According to PBEsol, MoN₄Zr₃ in Cmmm, orthorhombic (P = 3 GPa) has a lattice constant a of 6.275 Å, a lattice constant b of 8.942 Å, a lattice constant c of 3.182 Å, a density of 7.918 g/cm³, a mean distance to the nearest neighbour of 2.229 Å and a shortest distance from Zr to its first shell of neighbours of 2.219 Å.

According to PBE+D3(BJ), NTe₃Zn in C2/m, monoclinic has a lattice constant a of 6.371 Å, a lattice constant b of 10.86 Å, a lattice constant c of 7.210 Å, a density of 6.528 g/cm³ and a β of the conventional cell of 109.5 °.

According to r2SCAN, ordered Hf₀.₅Zr₀.₂₅Ti₀.₂₅Si in Pmm2, orthorhombic has a lattice constant a of 3.756 Å, a lattice constant b of 7.546 Å, a lattice constant c of 4.814 Å, a density of 7.405 g/cm³ and a mean distance to the nearest neighbour of 2.654 Å.

According to PBE, bcc Fe in Im-3m, cubic has a lattice constant a of 2.831 Å, a density of 8.175 g/cm³ and a mean distance to the nearest neighbour of 2.452 Å. When it is measured, a = 2.86 Å (bcc, 298 K) and the density is 7.874 g/cm³ (at STP).